Calculated properties

With r2SCAN, we obtain for Y2CoPt in P4/mmm (on the lattice of Y2CoNi) an aggregate compressional wave velocity V_P of 4.590 km/s, a transverse elastic wave velocity in the polycrystal of 2.470 km/s and an elastic Debye temperature θ_D of 306.0 K. With PBEsol, we obtain for RhNiCu2Al4 in Imm2 an aggregate compressional wave velocity V_P of 6.218 km/s, a transverse elastic wave velocity in the polycrystal of 3.245 km/s and an elastic Debye temperature θ_D of 463.7 K. Calculations on RuCo5 in Cmmm with PBEsol yield an aggregate compressional wave velocity V_P of 6.159 km/s, a transverse elastic wave velocity in the polycrystal of 3.574 km/s and an elastic Debye temperature θ_D of 534.7 K. Calculations on Ba2GaVO6 in Fm-3m with PET-MAD-S 1.6 (machine-learned potential) yield an aggregate compressional wave velocity V_P of 6.817 km/s, a transverse elastic wave velocity in the polycrystal of 3.961 km/s and an elastic Debye temperature θ_D of 566.9 K.